compound	space group	system	method	remark	result
Zr3AlN	Cmcm, No. 63	r2SCAN structure, axes a < c < b	PBEsol	-	ballistic conductance per area (across the (111) plane) 0.655 ×10¹⁵ S/m²
L10 PtCd	-	-	HSE06	not checked against measurements	ballistic conductance per area (across the (001) plane) 0.774 ×10¹⁵ S/m²; ballistic conductance per area (across the (100) plane) 0.613 ×10¹⁵ S/m²; ballistic conductance per area (across the (110) plane) 0.548 ×10¹⁵ S/m²; ballistic conductance per area (across the (101) plane) 0.638 ×10¹⁵ S/m²; ballistic conductance per area (across the (111) plane) 0.602 ×10¹⁵ S/m²; ballistic conductance per area (mean over all planes) 0.633 ×10¹⁵ S/m²
Lu3Pd2Ga9	Immm	r2SCAN structure, axes a < b < c	PBEsol	-	ballistic conductance per area (across the (001) plane) 0.183 ×10¹⁵ S/m²; ballistic conductance per area (across the (100) plane) 0.233 ×10¹⁵ S/m²; ballistic conductance per area (across the (010) plane) 0.208 ×10¹⁵ S/m²; ballistic conductance per area (across the (110) plane) 0.241 ×10¹⁵ S/m²; ballistic conductance per area (across the (101) plane) 0.227 ×10¹⁵ S/m²; ballistic conductance per area (across the (011) plane) 0.219 ×10¹⁵ S/m²
LiBaGe2	Pnma, No. 62	r2SCAN structure, axes b < a < c	r²SCAN+SOC	-	ballistic conductance per area (across the (111) plane) 0.217 ×10¹⁵ S/m²
β-PdBi	-	r2SCAN structure, axes b < a < c	r²SCAN+SOC	-	ballistic conductance per area (across the (001) plane) 0.422 ×10¹⁵ S/m²; ballistic conductance per area (across the (100) plane) 0.479 ×10¹⁵ S/m²; ballistic conductance per area (across the (010) plane) 0.479 ×10¹⁵ S/m²; ballistic conductance per area (across the (110) plane) 0.508 ×10¹⁵ S/m²; ballistic conductance per area (across the (101) plane) 0.469 ×10¹⁵ S/m²; ballistic conductance per area (across the (011) plane) 0.471 ×10¹⁵ S/m²
Y3Ru	Pnma, No. 62	r2SCAN structure, axes c < a < b	r²SCAN+SOC	-	ballistic conductance per area (across the (111) plane) 0.203 ×10¹⁵ S/m²
CaAl2Ge2	P-3m1, No. 164	r2SCAN structure	HSE06	its Fermi surface is small, so slight doping could change this greatly	ballistic conductance per area (across the (0001) plane) 0.00962 ×10¹⁵ S/m²; ballistic conductance per area (across the (10-10) plane) 0.0177 ×10¹⁵ S/m²; ballistic conductance per area (across the (11-20) plane) 0.0179 ×10¹⁵ S/m²; ballistic conductance per area (across the (10-11) plane) 0.0166 ×10¹⁵ S/m²
Hf2Ni	I4/mcm, No. 140	r2SCAN structure	LAK	-	ballistic conductance per area (across the (001) plane) 0.270 ×10¹⁵ S/m²; ballistic conductance per area (across the (100) plane) 0.209 ×10¹⁵ S/m²; ballistic conductance per area (across the (110) plane) 0.196 ×10¹⁵ S/m²; ballistic conductance per area (across the (101) plane) 0.252 ×10¹⁵ S/m²; ballistic conductance per area (across the (111) plane) 0.240 ×10¹⁵ S/m²
HfNi3	R-3m, No. 166	r2SCAN structure	r²SCAN+SOC	-	ballistic conductance per area (across the (0001) plane) 0.229 ×10¹⁵ S/m²; ballistic conductance per area (across the (10-10) plane) 0.139 ×10¹⁵ S/m²; ballistic conductance per area (across the (11-20) plane) 0.136 ×10¹⁵ S/m²; ballistic conductance per area (across the (10-11) plane) 0.144 ×10¹⁵ S/m²
LuRu2Si2	I4/mmm, No. 139	r2SCAN structure	r²SCAN+SOC	-	ballistic conductance per area (across the (001) plane) 0.664 ×10¹⁵ S/m²; ballistic conductance per area (across the (100) plane) 0.529 ×10¹⁵ S/m²; ballistic conductance per area (across the (110) plane) 0.498 ×10¹⁵ S/m²; ballistic conductance per area (across the (101) plane) 0.557 ×10¹⁵ S/m²; ballistic conductance per area (across the (111) plane) 0.503 ×10¹⁵ S/m²
CdMo6Se8	R-3, No. 148	r2SCAN structure	r²SCAN	-	ballistic conductance per area (across the (0001) plane) 0.178 ×10¹⁵ S/m²; ballistic conductance per area (across the (10-10) plane) 0.159 ×10¹⁵ S/m²; ballistic conductance per area (across the (11-20) plane) 0.157 ×10¹⁵ S/m²; ballistic conductance per area (across the (10-11) plane) 0.165 ×10¹⁵ S/m²
BaMgGe	P4/nmm, No. 129	r2SCAN structure	LAK	its Fermi surface is small, so slight doping could change this greatly	ballistic conductance per area (across the (001) plane) 0.0313 ×10¹⁵ S/m²; ballistic conductance per area (across the (100) plane) 0.0524 ×10¹⁵ S/m²; ballistic conductance per area (across the (110) plane) 0.0500 ×10¹⁵ S/m²; ballistic conductance per area (across the (101) plane) 0.0472 ×10¹⁵ S/m²; ballistic conductance per area (across the (111) plane) 0.0482 ×10¹⁵ S/m²